First-principles data

| compound | symmetry | method | calculated lowest direct bandgap [eV] |
|---|---|---|---|
| K2TaNbO6 | Fm-3m | GW (G₀W₀@PBE) | 3.001 |